Relaxed structures from a DFT study of interstitial H near the interface of Hf0.5Zr0.5O2/SiO2 on Si(001)

They can include metastable forms and reference structures, such as a clean host or a free molecule. Learned potentials proposed many of the starting structures, and made any amorphous part.

A periodic cell (H5Hf17O130Si122Zr16, charge -1), relaxed in r2SCAN:
290
Lattice="10.8885 0 0 0 10.8885 0 1.0861 -0.355 38.0228" pbc="T T T"
O 2.865 2.739 0.17
O 8.328 8.125 0.224
Si 4.039 3.871 0.296
Si 9.47 9.282 0.267
Si 1.598 1.744 0.426
Si 2.014 7.059 0.375
Si 4.119 9.399 0.428
Si 7.209 6.982 0.509
Si 7.516 1.812 0.573
Si 9.194 3.59 0.612
Si 0.255 8.16 1.545
Si 2.838 0.063 1.621
Si 8.495 0.034 1.719
Si 5.685 2.797 1.662
Si 3.036 5.476 1.729
Si 8.32 5.394 1.807
Si 5.645 8.207 1.758
Si 0.111 2.775 1.866
Si 4.285 1.387 2.983
Si 9.801 6.804 3.003
Si 1.544 9.538 3.005
Si 1.574 4.167 3.081
Si 4.353 6.812 3.139
Si 7.05 9.584 3.056
Si 9.795 1.303 3.204
Si 6.941 4.112 3.171
Si 5.643 0.036 4.393
Si 2.943 2.746 4.386
Si 2.925 8.197 4.397
Si 8.42 8.174 4.377
Si 8.362 2.713 4.452
Si 0.228 5.499 4.45
Si 5.658 5.475 4.545
Si 0.271 10.843 4.501
Si 1.622 1.376 5.798
Si 6.997 1.368 5.795
Si 4.268 4.086 5.814
Si 9.749 4.097 5.786
Si 7.075 6.843 5.815
Si 1.584 6.851 5.794
Si 4.301 9.548 5.774
Si 9.752 9.503 5.806
Si 8.378 0 7.126
Si 0.23 2.732 7.143
Si 2.925 5.475 7.147
Si 5.678 8.195 7.149
Si 2.967 0.022 7.172
Si 5.654 2.734 7.153
Si 8.409 5.454 7.175
Si 0.222 8.163 7.177
Si 4.332 1.382 8.537
Si 9.735 1.362 8.49
Si 1.578 4.116 8.506
Si 7.02 4.084 8.515
Si 4.313 6.809 8.505
Si 1.589 9.529 8.515
Si 7.046 9.549 8.518
Si 9.762 6.808 8.551
Si 11.076 -0.019 9.844
Si 5.712 0.026 9.883
Si 8.37 2.707 9.872
Si 2.974 2.786 9.851
Si 5.668 5.446 9.878
Si 11.114 5.441 9.903
Si 2.97 8.176 9.873
Si 8.386 8.176 9.892
Si 1.583 1.38 11.089
Si 9.707 4.08 11.224
Si 1.605 6.813 11.236
Si 7.011 6.813 11.242
Si 4.376 9.531 11.212
Si 7.045 1.358 11.305
Si 4.338 4.104 11.291
Si 9.726 9.534 11.281
Si 2.987 0.08 12.413
Si 11.094 2.654 12.462
Si 2.987 5.508 12.629
Si 8.353 5.454 12.602
Si 11.129 8.168 12.593
Si 8.349 -0.043 12.711
Si 5.697 2.729 12.681
Si 5.704 8.18 12.65
Si 1.569 4.028 13.754
Si 1.69 9.601 13.757
Si 4.3 1.298 13.944
Si 9.806 1.318 13.941
Si 9.756 6.808 13.949
Si 7.022 4.119 14.067
Si 4.276 6.918 14.066
Si 7.03 9.475 14.177
Si 2.656 2.487 15.112
Si 10.968 5.18 15.093
Si 0.568 0.163 15.181
Si 8.75 2.959 15.205
Si 3.303 8.774 15.237
Si 5.122 10.395 15.258
Si 5.854 5.77 15.357
Si 8.27 7.837 15.485
O 1.58 1.367 15.625
O 9.871 4.076 15.676
O 7.079 6.763 15.778
H 0.878 5.818 16.161
O 8.208 2.174 16.525
O 3.122 3.234 16.47
O 11.206 10.213 16.564
H 5.392 -0.052 16.656
O 2.52 8.657 16.695
O 5.094 5.464 16.764
O 8.945 8.087 16.96
Si 1.306 9.351 17.554
O 6.539 3.64 17.814
O 10.065 5.888 17.939
Si 7.879 2.746 18.012
Si 2.626 3.339 18.016
O 1.105 3.957 18.047
Si 5.338 4.672 18.155
Si 9.828 7.473 18.199
O 11.269 8.206 18.21
O 9.266 3.464 18.489
Si 10.543 4.485 18.629
O 2.672 1.892 18.706
O 3.868 4.181 18.661
O 1.967 10.271 18.694
O 7.387 1.572 18.968
O 5.958 5.561 19.351
Si 1.993 0.734 19.605
O 9.063 7.689 19.626
O 11.354 1.221 19.869
O 6.624 10.104 19.892
Si 7.452 0.574 20.234
O 10.797 4.774 20.184
O 9.037 0.257 20.418
Si 6.444 5.159 20.854
O 2.718 0.502 21.011
O 7.907 4.517 21.033
Si 10.296 1.016 21.059
Si 9.326 8.004 21.216
Hf 6.096 8.752 21.223
O 4.284 8.022 21.433
O 5.376 4.105 21.503
O 10.548 8.946 21.451
O 6.978 1.253 21.61
O 6.506 6.619 21.561
O 3.298 5.639 21.704
O 9.978 2.441 21.835
Zr 9.787 4.497 21.811
O 7.984 8.575 21.996
O 9.454 6.616 22.113
O 1.702 7.657 22.056
O 2.911 3.068 22.216
Si 3.957 4.269 22.241
Si 3.185 7.16 22.243
O 10.865 0.277 22.38
O 5.692 10.072 22.623
Hf 2.923 0.915 22.963
Zr 0.916 9.225 23.022
O 3.052 9.674 23.048
O 11.328 4.859 23.166
Zr 7.664 6.673 23.366
Hf 6.585 0.87 23.519
O 4.832 1.796 23.608
O 1.416 2.013 23.705
H 1.559 -0.095 23.93
O 8.334 2.096 23.942
O 3.917 4.513 23.912
O 6.505 5.028 23.86
O 3.526 7.178 23.935
Hf 10.341 1.616 23.953
O 8.896 4.934 23.977
O 5.99 7.613 24.138
Hf 1.871 3.901 24.196
Zr 4.582 9.175 24.213
O 11.575 7.906 24.621
Zr 10.462 6.09 24.761
O 10.311 -0.084 24.885
O 8.791 7.526 24.854
Hf 5.06 5.93 24.999
O 6.233 10.249 25
O 3.57 0.354 25.111
Zr 7.528 3.666 25.084
O 10.915 3.177 25.336
O 1.419 5.542 25.495
O 6.583 1.748 25.566
Zr 4.537 2.231 25.707
O 2.676 3.027 25.928
O 5.584 4.06 26.01
Hf 2.162 7.372 26.061
O 3.684 8.788 26.081
O 6.728 6.296 26.369
O 3.777 6.092 26.544
O 9.823 6.055 26.667
O 8.581 9.762 26.703
Hf 8.307 7.615 26.843
Hf 10.482 10.509 26.84
Zr 6.794 -0.202 26.873
O 1.41 0.836 26.941
O 1.217 9.167 26.916
Zr 2.974 10.519 26.941
O 7.99 3.791 27.013
O 9.909 1.533 27.2
Hf 0.875 2.781 27.162
O 4.691 0.925 27.372
O 6.443 8.822 27.627
Zr 6.483 4.965 27.952
O 1.871 6.917 28.086
O 9.942 7.95 28.145
O 7.256 1.204 28.283
O 10.384 3.977 28.304
O 2.211 3.795 28.378
Hf 8.863 2.581 28.503
O 4.865 3.712 28.533
Zr 3.333 5.501 28.532
O 8.017 6.209 28.619
Hf 9.95 5.911 28.832
O 5.18 6.441 28.928
O 2.74 9.728 28.948
O 10.573 10.368 28.977
Zr 11.689 8.563 29.056
Zr 5.57 1.937 29.269
O 0.87 1.909 29.485
O 7.254 3.521 29.515
Hf 5.739 8.361 29.461
O 5.365 10.496 29.713
O 3.692 1.528 29.966
O 11.071 6.968 30.225
Hf 2.324 2.999 30.266
O 9.214 1.921 30.405
O 2.868 5.144 30.443
O 7.351 8.239 30.461
Hf 3.563 10.385 30.588
Zr 10.857 0.524 30.686
O 9.517 4.71 30.84
O 4.384 8.502 30.989
O 0.918 9.399 30.997
O 5.818 2.527 31.35
Zr 7.89 3.276 31.509
O 1.959 0.888 31.712
O 1.031 3.725 31.74
Si 7.688 8.459 32.021
Si 10.556 4.54 32.051
O 3.482 3.407 32.151
O 7.064 4.996 32.185
Hf 11.147 7.898 32.219
O 9.154 7.912 32.296
O 9.86 0.145 32.423
O 2.375 7.254 32.359
O 7.435 10.009 32.392
Zr 2.493 5.217 32.541
Si 4.807 2.637 32.619
O 11.198 5.851 32.732
O 7.769 1.752 32.784
O 3.219 9.876 32.809
O 6.493 7.652 32.871
Si 8.377 0.285 33.036
O 4.252 1.168 33.047
Hf 4.046 7.996 33.037
Si 2.748 0.51 33.096
O 4.722 5.995 33.058
O 9.759 3.622 33.175
Si 6.367 6 33.2
O 5.415 3.37 33.951
O 11.195 8.74 34.029
O 1.919 0.807 34.422
O 2.422 5.24 34.518
O 7.175 5.885 34.619
O 8.218 0.079 34.661
Si 9.976 3.466 34.824
O 3.405 7.664 34.917
O 11.5 2.914 35.184
O 8.793 2.527 35.37
O 9.623 4.934 35.395
O 9.257 7.493 35.356
Si 1.947 1.985 35.54
O 3.471 2.585 35.453
Si 5.098 2.843 35.471
Si 2.44 6.497 35.531
Si 10.756 8.165 35.454
O 6.185 1.62 35.635
Si 8.479 6.089 35.572
Si 7.794 1.273 35.657
O 11.822 7.014 35.855
O 5.431 3.847 36.721
O 10.802 9.255 36.699
O 1.862 1.293 37.012
O 2.88 5.917 36.995
O 7.863 6.021 37.08
O 8.139 0.808 37.163
H 5.859 9.615 37.243
H 10.776 3.667 37.315
O 4.125 7.907 37.98

A periodic cell (H5Hf17O130Si122Zr16, charge +1), relaxed in r2SCAN:
290
Lattice="10.8885 0 0 0 10.8885 0 1.0861 -0.355 38.0228" pbc="T T T"
O 2.855 2.739 0.139
O 8.32 8.118 0.199
Si 4.027 3.87 0.318
Si 9.455 9.282 0.293
Si 1.596 1.741 0.437
Si 1.997 7.054 0.419
Si 4.099 9.385 0.415
Si 7.205 6.98 0.522
Si 7.51 1.81 0.59
Si 9.182 3.585 0.612
Si 2.831 0.055 1.612
Si 0.238 8.161 1.562
Si 8.479 0.031 1.733
Si 5.673 2.792 1.665
Si 5.631 8.205 1.748
Si 8.315 5.391 1.807
Si 3.027 5.47 1.751
Si 0.102 2.775 1.861
Si 4.271 1.382 2.977
Si 9.785 6.801 3.007
Si 1.535 9.542 3.004
Si 1.556 4.163 3.084
Si 4.348 6.814 3.14
Si 7.03 9.58 3.054
Si 9.787 1.304 3.201
Si 6.93 4.112 3.165
Si 5.626 0.034 4.385
Si 2.927 2.74 4.376
Si 8.35 2.713 4.441
Si 0.213 5.497 4.447
Si 2.913 8.198 4.387
Si 8.401 8.172 4.37
Si 5.649 5.473 4.538
Si 0.261 10.845 4.493
Si 1.607 1.377 5.787
Si 6.981 1.369 5.776
Si 4.251 4.085 5.795
Si 9.732 4.097 5.774
Si 7.059 6.842 5.804
Si 1.57 6.854 5.778
Si 4.284 9.549 5.761
Si 9.737 9.504 5.787
Si 8.363 0.002 7.1
Si 0.213 2.733 7.123
Si 5.635 2.733 7.128
Si 2.911 5.478 7.122
Si 5.66 8.196 7.13
Si 2.95 0.021 7.154
Si 8.392 5.454 7.158
Si 0.205 8.165 7.153
Si 4.315 1.38 8.512
Si 9.715 1.365 8.462
Si 1.562 4.121 8.474
Si 6.995 4.086 8.484
Si 4.293 6.812 8.48
Si 9.745 6.813 8.524
Si 1.57 9.53 8.488
Si 7.031 9.551 8.486
Si 5.696 0.021 9.848
Si 11.054 -0.019 9.81
Si 8.341 2.71 9.832
Si 2.957 2.792 9.813
Si 5.647 5.449 9.847
Si 2.948 8.179 9.843
Si 11.1 5.447 9.864
Si 8.365 8.18 9.858
Si 1.563 1.387 11.039
Si 9.678 4.094 11.164
Si 1.584 6.816 11.202
Si 6.988 6.82 11.203
Si 4.363 9.526 11.176
Si 9.703 9.537 11.243
Si 7.021 1.359 11.263
Si 4.315 4.107 11.253
Si 2.982 0.096 12.352
Si 11.053 2.663 12.386
Si 5.674 2.731 12.633
Si 2.962 5.509 12.589
Si 8.342 5.47 12.551
Si 5.677 8.166 12.624
Si 11.104 8.171 12.552
Si 8.321 -0.042 12.664
Si 1.515 4.034 13.676
Si 1.684 9.611 13.675
Si 4.276 1.313 13.901
Si 9.776 1.336 13.87
Si 9.728 6.821 13.92
Si 7.015 4.123 13.995
Si 4.254 6.891 14.049
Si 6.999 9.486 14.131
Si 2.602 2.5 15.021
Si 10.937 5.181 15.044
Si 0.546 0.183 15.065
Si 8.73 2.975 15.144
Si 3.291 8.781 15.154
Si 5.095 10.406 15.207
Si 5.854 5.731 15.318
Si 8.216 7.848 15.436
O 1.554 1.368 15.592
O 9.85 4.076 15.66
O 7.039 6.766 15.754
H 0.846 5.811 16.121
O 3.049 3.351 16.343
O 11.109 10.171 16.408
O 8.155 2.204 16.47
H 5.349 -0.062 16.617
O 2.496 8.68 16.621
O 5.196 5.314 16.757
O 8.857 8.098 16.947
Si 1.213 9.323 17.383
Si 2.558 3.4 17.876
O 9.972 5.871 17.918
Si 7.894 2.666 17.988
O 6.453 3.406 18.029
O 1.061 4.042 18.013
Si 9.789 7.463 18.111
O 11.244 8.146 18.074
Si 5.324 4.555 18.162
O 2.488 1.899 18.438
O 9.226 3.462 18.481
O 3.813 4.134 18.628
Si 10.487 4.49 18.587
O 1.735 10.277 18.571
O 7.693 1.392 18.933
Si 1.832 0.776 19.356
O 5.927 5.484 19.357
O 9.145 7.684 19.61
O 11.247 1.32 19.861
O 6.689 10.121 19.977
O 10.727 4.721 20.174
Si 7.5 0.606 20.307
O 2.736 0.56 20.667
O 9.016 0.281 20.852
Si 6.359 5.176 20.886
Si 10.366 1.07 21.179
O 7.85 4.647 21.204
Si 9.379 7.954 21.184
Hf 6.117 8.736 21.219
O 6.839 1.428 21.537
O 5.302 4.125 21.572
O 6.253 6.652 21.568
O 10.443 9.052 21.552
Zr 9.795 4.526 21.842
O 3.38 5.865 21.757
O 7.976 8.394 21.905
O 4.206 8.445 21.989
O 10.011 2.429 22.081
O 9.568 6.62 22.151
O 1.631 7.783 22.192
O 2.874 3.202 22.281
Si 3.917 4.433 22.317
O 11.301 0.403 22.353
Si 3.103 7.302 22.441
Hf 2.632 1.048 22.537
O 6.185 9.926 22.733
O 4.479 0.741 23.199
O 11.338 4.82 23.22
Zr 0.668 9.248 23.193
Zr 7.647 6.712 23.329
Hf 6.52 0.953 23.43
O 2.512 10.054 23.487
O 1.49 1.985 23.932
O 6.421 5.181 23.881
O 3.859 4.675 23.971
O 8.844 4.893 23.953
Zr 4.561 9.384 24.006
Hf 10.379 1.698 24.146
O 3.408 7.322 24.099
O 8.286 1.947 24.221
O 5.963 7.749 24.204
Hf 1.887 3.928 24.31
H 3.998 0.874 24.558
O 11.448 7.883 24.733
O 10.568 -0.167 24.801
O 5.828 2.365 24.754
Zr 10.432 6.022 24.826
O 8.762 7.46 24.847
Zr 7.387 3.734 25.006
Hf 5.058 6.128 25.094
O 6.098 10.531 25.125
O 10.919 3.259 25.422
O 3.56 0.89 25.462
O 1.438 5.617 25.526
Hf 2.165 7.477 26.046
O 3.693 9.029 25.961
O 2.642 3.26 26.136
O 5.541 4.339 26.145
Zr 4.487 2.583 26.36
O 6.757 6.346 26.433
O 3.779 6.301 26.639
O 8.585 9.713 26.644
O 9.796 6.01 26.714
Hf 8.341 7.567 26.872
Hf 10.473 10.492 26.862
O 1.407 0.869 27.013
O 7.861 3.639 26.952
O 1.241 9.201 26.956
Zr 6.709 10.486 26.998
O 9.894 1.518 27.091
Zr 2.986 10.562 27.056
Hf 0.868 2.799 27.299
O 4.833 0.8 27.554
O 6.47 8.681 27.736
Zr 6.487 4.932 27.994
O 1.825 6.957 28.116
O 7.318 1.08 28.243
O 9.93 7.927 28.203
O 4.926 3.381 28.337
O 10.322 3.945 28.322
Hf 8.826 2.516 28.47
O 2.201 3.843 28.495
Zr 3.23 5.593 28.593
O 8.02 6.146 28.661
Hf 9.947 5.883 28.92
O 5.175 6.311 29.002
O 2.763 9.721 28.993
O 10.566 10.386 28.959
Zr 11.662 8.565 29.107
Zr 5.666 1.738 29.404
O 0.901 1.919 29.487
O 7.253 3.452 29.513
Hf 5.746 8.229 29.584
O 5.442 10.43 29.837
O 3.726 1.476 29.998
O 11.097 6.95 30.262
O 9.222 1.897 30.367
Hf 2.366 2.972 30.353
O 2.966 5.127 30.498
O 7.367 8.128 30.54
Zr 10.861 0.531 30.71
Hf 3.584 10.347 30.66
O 9.537 4.719 30.851
O 4.359 8.438 31.02
O 0.886 9.404 31.017
O 5.816 2.537 31.384
Zr 7.909 3.286 31.538
O 1.97 0.886 31.72
O 1.04 3.73 31.747
Si 10.565 4.542 32.08
Si 7.709 8.415 32.096
O 3.474 3.372 32.213
O 7.049 4.997 32.173
O 9.176 7.871 32.349
Hf 11.168 7.895 32.294
O 9.873 0.158 32.428
O 2.383 7.245 32.414
O 7.471 9.981 32.387
Zr 2.509 5.208 32.613
O 7.774 1.729 32.74
Si 4.816 2.618 32.67
O 11.212 5.843 32.766
O 3.207 9.858 32.811
O 6.491 7.638 32.937
Si 8.386 0.273 33.05
O 4.271 1.125 33.035
Si 2.751 0.5 33.122
O 4.718 5.981 33.095
Hf 4.046 7.976 33.136
O 9.744 3.614 33.165
Si 6.366 5.973 33.238
O 5.432 3.358 33.979
O 11.193 8.758 34.063
O 1.915 0.792 34.431
O 2.423 5.229 34.561
O 7.19 5.835 34.629
O 8.205 0.079 34.659
Si 9.97 3.452 34.838
O 3.391 7.641 34.967
O 11.498 2.899 35.156
O 8.77 2.52 35.341
O 9.245 7.487 35.344
O 3.468 2.574 35.426
O 9.637 4.93 35.383
Si 5.095 2.834 35.51
Si 10.735 8.171 35.492
O 6.176 1.602 35.644
Si 1.943 1.976 35.556
Si 8.488 6.075 35.595
Si 2.414 6.477 35.597
Si 7.785 1.264 35.681
O 11.795 7.003 35.852
O 5.426 3.853 36.732
O 10.794 9.261 36.715
O 1.856 1.286 37.013
O 2.84 5.892 37.042
O 7.866 6.004 37.086
O 8.153 0.799 37.166
H 5.827 9.589 37.216
H 10.745 3.645 37.298
O 4.102 7.889 37.97

A periodic cell (H5Hf17O130Si122Zr16, charge +1), relaxed in r2SCAN:
290
Lattice="10.8885 0 0 0 10.8885 0 1.0861 -0.355 38.0228" pbc="T T T"
O 2.867 2.734 0.131
O 8.336 8.111 0.202
Si 4.038 3.868 0.304
Si 9.469 9.277 0.291
Si 1.61 1.734 0.43
Si 2.016 7.05 0.414
Si 4.119 9.379 0.404
Si 7.223 6.97 0.525
Si 7.527 1.806 0.585
Si 9.203 3.584 0.603
Si 2.855 0.053 1.603
Si 0.26 8.163 1.557
Si 8.502 0.032 1.729
Si 5.692 2.797 1.655
Si 3.05 5.47 1.744
Si 5.652 8.206 1.743
Si 8.342 5.388 1.806
Si 0.123 2.777 1.855
Si 4.295 1.384 2.967
Si 9.812 6.802 3.003
Si 1.56 9.544 2.997
Si 7.053 9.581 3.048
Si 1.58 4.164 3.077
Si 4.372 6.815 3.134
Si 9.812 1.306 3.195
Si 6.953 4.112 3.159
Si 5.655 0.041 4.377
Si 2.956 2.745 4.369
Si 8.377 2.717 4.435
Si 0.243 5.502 4.442
Si 2.942 8.203 4.38
Si 8.43 8.177 4.364
Si 0.291 -0.037 4.487
Si 5.679 5.48 4.532
Si 1.638 1.383 5.781
Si 7.011 1.375 5.77
Si 4.282 4.091 5.788
Si 9.761 4.103 5.766
Si 7.09 6.849 5.799
Si 1.601 6.86 5.772
Si 9.768 9.511 5.78
Si 4.315 9.556 5.753
Si 2.985 0.031 7.147
Si 8.399 0.013 7.093
Si 0.247 2.743 7.117
Si 5.669 2.744 7.121
Si 2.947 5.489 7.116
Si 0.24 8.175 7.146
Si 5.695 8.207 7.122
Si 8.427 5.464 7.151
Si 4.35 1.393 8.504
Si 9.751 1.376 8.456
Si 1.598 4.134 8.465
Si 7.031 4.097 8.478
Si 4.331 6.825 8.474
Si 9.782 6.824 8.515
Si 1.608 9.54 8.481
Si 7.068 9.564 8.478
Si 5.737 0.039 9.839
Si 11.096 -0.006 9.802
Si 8.381 2.725 9.828
Si 2.995 2.809 9.804
Si 5.688 5.466 9.839
Si 2.99 8.194 9.839
Si 8.408 8.197 9.848
Si 11.139 5.462 9.857
Si 1.603 1.404 11.03
Si 4.355 4.127 11.243
Si 9.719 4.111 11.159
Si 1.625 6.831 11.196
Si 7.033 6.839 11.193
Si 4.407 9.547 11.169
Si 9.748 9.551 11.235
Si 7.061 1.375 11.258
Si 3.029 0.123 12.342
Si 11.097 2.68 12.38
Si 8.389 5.496 12.545
Si 11.15 8.188 12.548
Si 5.717 2.756 12.624
Si 3.007 5.528 12.584
Si 5.73 8.19 12.613
Si 8.369 -0.025 12.654
Si 1.563 4.048 13.67
Si 1.733 9.634 13.661
Si 4.322 1.342 13.895
Si 9.815 1.356 13.865
Si 9.781 6.837 13.923
Si 7.056 4.155 13.982
Si 4.303 6.921 14.032
Si 7.061 9.501 14.125
Si 0.592 0.201 15.05
Si 2.644 2.519 15.026
Si 10.986 5.189 15.042
Si 8.764 3.002 15.128
Si 3.361 8.824 15.13
Si 5.161 10.438 15.187
Si 5.898 5.768 15.307
Si 8.277 7.863 15.447
O 1.597 1.383 15.591
O 9.897 4.084 15.655
O 7.089 6.789 15.76
H 0.905 5.804 16.121
O 3.072 3.371 16.354
O 11.158 10.177 16.386
O 8.157 2.253 16.453
H 5.402 -0.039 16.601
O 2.601 8.763 16.615
O 5.21 5.362 16.737
O 8.925 8.098 16.961
Si 1.28 9.345 17.355
Si 2.603 3.413 17.893
O 10.022 5.851 17.883
Si 7.9 2.703 17.973
O 6.498 3.507 18.042
O 11.363 8.101 17.983
O 1.097 4.028 18.066
Si 9.9 7.447 18.084
Si 5.35 4.635 18.157
O 2.571 1.908 18.456
O 9.249 3.453 18.499
O 3.848 4.182 18.628
Si 10.511 4.484 18.598
O 1.726 10.298 18.576
O 7.637 1.415 18.881
O 5.936 5.605 19.334
Si 1.865 0.796 19.356
O 9.373 7.669 19.618
O 11.3 1.39 19.855
O 6.659 10.184 20.018
O 10.685 4.754 20.188
Si 7.508 0.656 20.278
O 2.756 0.547 20.672
O 9.048 0.344 20.752
Si 6.241 5.354 20.9
Si 10.384 1.126 21.149
Si 9.403 7.917 21.2
Hf 6.04 8.839 21.29
O 7.763 4.999 21.35
O 6.898 1.505 21.517
O 5.203 4.242 21.503
O 5.93 6.764 21.634
O 7.884 8.168 21.706
O 10.241 9.147 21.724
O 3.252 6.013 21.797
Zr 9.762 4.572 21.865
O 9.983 2.475 22.048
O 4.161 8.659 22.142
O 2.855 3.274 22.208
O 9.688 6.664 22.244
O 1.645 8.063 22.221
O 11.303 0.457 22.334
Si 3.836 4.563 22.283
Hf 2.754 1.188 22.494
Si 3.075 7.462 22.518
O 6.398 9.9 22.855
O 4.545 0.635 23.051
O 11.295 4.791 23.225
Zr 7.581 6.686 23.274
Zr 11.414 9.34 23.275
Hf 6.554 0.976 23.391
O 2.434 10.237 23.746
O 1.522 2.009 23.901
O 3.796 4.731 23.94
O 8.797 4.895 23.942
O 6.356 5.191 23.856
Hf 10.384 1.738 24.113
O 8.294 1.981 24.212
O 3.347 7.374 24.158
Zr 4.641 9.514 24.178
Hf 1.867 3.954 24.345
O 5.926 7.777 24.277
H 2.577 -0.027 24.556
O 5.785 2.395 24.623
O 10.551 -0.126 24.803
Zr 10.382 6.06 24.79
O 8.694 7.452 24.806
O 11.405 7.916 24.756
Zr 7.337 3.751 24.995
Hf 5.021 6.129 25.107
O 6.146 10.611 25.205
O 10.92 3.224 25.428
O 3.536 0.68 25.466
O 1.383 5.623 25.524
O 2.641 3.189 26.109
O 5.484 4.279 26.105
Hf 2.141 7.47 26.073
O 3.721 8.967 26.078
Zr 4.463 2.424 26.232
O 6.743 6.267 26.403
O 3.729 6.24 26.643
O 9.75 5.99 26.672
O 8.584 9.691 26.654
O 7.821 3.58 26.941
Hf 8.305 7.535 26.851
Hf 10.462 10.486 26.893
O 1.387 0.834 27.039
O 1.225 9.184 26.98
O 9.883 1.505 27.126
Zr 6.72 10.447 27.087
Zr 2.993 10.538 27.125
Hf 0.857 2.758 27.309
O 4.849 0.779 27.547
O 6.503 8.591 27.733
Zr 6.441 4.869 27.957
O 1.805 6.934 28.141
O 9.9 7.883 28.196
O 7.333 1.044 28.297
O 4.902 3.323 28.279
O 10.309 3.935 28.313
Hf 8.818 2.512 28.487
O 2.193 3.793 28.49
Zr 3.2 5.55 28.596
O 7.978 6.103 28.639
Hf 9.903 5.86 28.914
O 5.147 6.253 28.993
O 10.524 10.358 28.967
Zr 11.617 8.533 29.134
O 2.689 9.688 29.087
Zr 5.648 1.759 29.368
O 0.872 1.887 29.493
O 7.216 3.43 29.509
Hf 5.761 8.151 29.583
O 5.443 10.339 29.742
O 3.728 1.431 29.998
O 11.052 6.908 30.27
O 9.2 1.887 30.385
Hf 2.349 2.92 30.356
O 2.953 5.063 30.506
O 7.371 8.067 30.563
Zr 10.834 0.498 30.731
Hf 3.635 10.304 30.668
O 9.502 4.685 30.847
O 4.39 8.39 31.033
O 11.651 9.363 31.046
O 5.783 2.525 31.371
Zr 7.874 3.254 31.545
O 1.948 0.842 31.714
O 1.011 3.684 31.736
Si 10.537 4.496 32.068
Si 7.686 8.374 32.121
O 3.434 3.316 32.236
O 7.036 4.972 32.188
Hf 11.13 7.843 32.311
O 2.362 7.198 32.4
O 9.143 7.821 32.405
O 7.451 9.946 32.389
O 9.842 0.16 32.451
Zr 2.477 5.161 32.615
O 7.718 1.696 32.747
Si 4.794 2.576 32.666
O 11.189 5.788 32.769
O 3.189 9.811 32.798
O 4.263 1.069 33.007
O 6.461 7.607 32.96
Si 8.349 0.248 33.059
Si 2.734 0.454 33.11
O 4.701 5.935 33.111
Hf 4.025 7.926 33.133
O 9.717 3.569 33.158
Si 6.349 5.939 33.256
O 5.422 3.312 33.971
O 11.191 8.722 34.072
O 1.916 0.754 34.429
O 2.4 5.201 34.566
O 7.178 5.806 34.645
O 8.17 0.047 34.667
Si 9.956 3.416 34.829
O 3.368 7.615 34.966
O 11.484 2.858 35.145
O 8.755 2.489 35.34
O 3.458 2.548 35.418
O 9.629 4.896 35.374
O 9.241 7.46 35.357
Si 1.936 1.944 35.548
Si 5.084 2.81 35.508
Si 10.73 8.144 35.502
Si 8.484 6.045 35.6
Si 2.4 6.449 35.602
Si 7.768 1.237 35.69
O 6.16 1.577 35.664
O 11.783 6.973 35.875
O 5.422 3.845 36.715
O 10.798 9.249 36.711
O 1.859 1.267 37.012
O 2.848 5.876 37.045
O 7.878 5.978 37.099
O 8.153 0.78 37.174
H 5.846 9.581 37.205
H 10.766 3.648 37.291
O 4.123 7.881 37.959
